| Compound | Case | Method | Remark | Nearest-neighbour N–O distance, charge state +5 [Å] |
|---|---|---|---|---|
| tetragonal zirconia | interstitial nitrogen atom (N_{i}) | HSE06 | this charge state isn't settled | 1.37 |